formula, space group, case, theory, result, lab value
cubic Zr₃Cu₃Sb₄, "I4̄3d, #220", compare: mixture, DFT-LDA, volume in LDA 18.77 Å³ per atom; formation energy in LDA -0.329 eV per atom; largest moment on an atom in LDA 0.00 μB, -
Si(NH2)F3, C2221, -, r2SCAN+rVV10, density 3.00 g/cm³; energy above competing phases 41 meV/atom; cohesive energy 4.54 eV/atom, -
monoclinic NaAuS₂, "C2/m, #12", -, r2SCAN with spin-orbit coupling, spin splitting at the valence edge in r2SCAN 0.000 meV; Rashba coefficient of the valence edge in r2SCAN 0.00 eV Å; spin splitting at the conduction edge in r2SCAN 0.000 meV; Rashba coefficient of the conduction edge in r2SCAN 0.00 eV Å; valley splitting of the valence edge in r2SCAN 0.000 meV, -
monoclinic Rb₂Lu₂HfO₆, "Cm, #8", -, r2SCAN meta-GGA, electronic permittivity 3.32, -
Ti2SnO5, P21/c, -, r2SCAN meta-GGA, computed Kane energy of the transition across the least direct gap 0.03 eV, -
tetragonal LaIrGe, "I4₁md, #109", -, r2SCAN meta-GGA, density 9.85 g/cm³; energy above competing phases 6 meV/atom; cohesive energy 5.92 eV/atom; states at Fermi level 0.38 per eV per atom, -
tetragonal Na₂HgSiS₄, "I4̄, #82", -, r2SCAN meta-GGA, electronic permittivity by r2SCAN 4.49, -
orthorhombic Nb₃N₄, "Amm2, #38", -, DFT (PBEsol), computed band gap 0.00 eV, -
monoclinic Cs₄BaI₆, "C2/m, #12", -, r2SCAN+rVV10, net moment 0.00 μB/atom, -
tetragonal Nb₅Sb₄, "I4/m, #87", -, "r2SCAN, for the best-conducting or the mean polarisation", energy of the lowest plasmon for the best-conducting or the mean polarisation 19.02 eV, -
ZrNI, P21/c, -, r2SCAN+rVV10, static permittivity 15.1, -
Nb₂InC MAX phase, "P6₃/mmc, #194", -, r2SCAN meta-GGA, mean absorption of a small sphere in water from 700 to 1350 nm 6.1 μm² per μm³; mean absorption of a small sphere in water from 400 to 700 nm 10.2 μm² per μm³, -
Fr2NaYF6, Fm-3m, -, HSE06 hybrid DFT, volume 19.6 Å³/atom, -
orthorhombic Mg₂Cu, "Pnma, #62", "wavelength: 633, thickness: 10", "r2SCAN, for the best-conducting or the mean polarisation", energy of the lowest plasmon for the best-conducting or the mean polarisation 10.72 eV, -
orthorhombic Ba₂GeS₃F₂, "Pnma, #62", -, r2SCAN meta-GGA, density 4.34 g/cm³; energy above competing phases -41 meV/atom; cohesive energy 4.77 eV/atom, -
rhombohedral NaScS₂, "R3̄m, #166", -, r2SCAN meta-GGA, volume 20.1 Å³/atom, -
hexagonal ordered LaI₁.₅Cl₁.₅, "P6̄, #174", -, HSE06+D3, energy of formation -2.25 eV/atom, -
trigonal SmCuZnAs₂, "P3m1, #156", -, r2SCAN meta-GGA, energy of formation -0.82 eV/atom, -
elpasolite Cs₂KScCl₆, -, -, G0W0 with the Bethe-Salpeter equation (from r2SCAN), computed optical gap by G0W0 and the Bethe-Salpeter equation 5.62 eV; energy of the lowest direct exciton by G0W0 and the Bethe-Salpeter equation 5.63 eV; computed binding energy of the exciton that the optical gap counts 2.07 eV, -
monoclinic ordered Sn₀.₅Ge₀.₅ClF, "P2₁, #4", -, HSE06 hybrid DFT, computed band gap 4.49 eV, -
rhombohedral Ti₂Pd₃Pt₃, "R3̄m, #166", -, r2SCAN meta-GGA, "spin polarisation of the current, negative for the minority spin 0.0 %; lowest plasma frequency of any direction 2.51 eV; highest plasma frequency of any direction 2.52 eV; resistivity times mean free path 36.9 10⁻¹⁶ Ω m²; resistivity times mean free path, along the best axis 36.8 10⁻¹⁶ Ω m²; resistivity times mean free path, along the worst axis 37.2 10⁻¹⁶ Ω m²", -
GdH2, Fm-3m, -, r2SCAN meta-GGA, net moment 0.00 μB/atom, -
CsRbBr6, I422, -, r2SCAN meta-GGA, density 3.64 g/cm³; energy above competing phases 29 meV/atom; cohesive energy 2.23 eV/atom, -
hexagonal Hf₂Se, "P6₃/mmc, #194", -, r2SCAN+rVV10, net moment 0.00 μB/atom, -
rhombohedral BaHfP₂, "R3̄m, #166", -, HSE06 hybrid DFT, energy of formation -1.27 eV/atom, -
orthorhombic K₂CdSn₄, "Imm2, #44", -, HSE06 hybrid DFT, computed band gap 0.94 eV, -
orthorhombic TeO₂, "Pbcn, #60", -, r2SCAN meta-GGA, density 5.54 g/cm³; cohesive energy 3.71 eV/atom, "TeO2 (P41212): cohesive energy = 3.57 eV per atom (heats of formation); TeO2 (paratellurite, P41212): density = 5.9 g/cm³ (single crystal, 293 K)"
orthorhombic YBCl, "Cmcm, #63", -, r2SCAN+rVV10, least plasma energy over polarisations 0.16 eV; share of sunlight that a flat surface absorbs 59 %; plasmonic quality −ε1/ε2 at 633 nm 0.00; reflectance at 633 nm 22 %; transmittance of daylight through a film 10 nm thick 71 %; contrast of the reflectance between polarisations at 633 nm 10 points, -
CdCl, Immm, -, r2SCAN+rVV10, energy of formation -1.00 eV/atom, -
tetragonal Cs₂NbOBr₅, "I4mm, #107", -, r2SCAN+rVV10, computed band gap 1.58 eV, -
orthorhombic Mg₃Co₂Ge₃, "Cmcm, #63", -, r2SCAN meta-GGA, net moment 0.00 μB/atom, -
monoclinic SmNbO₄, "C2/c, #15", -, "r2SCAN, quasi-harmonic to first order", mean linear thermal expansion at 300 K by r2SCAN 11.7 10⁻⁶/K; mean linear thermal expansion from 300 to 1000 K by r2SCAN 12.8 10⁻⁶/K; mean Grüneisen parameter at 300 K by r2SCAN 1.82; thermal pressure coefficient at 300 K by r2SCAN 4.45 MPa/K, -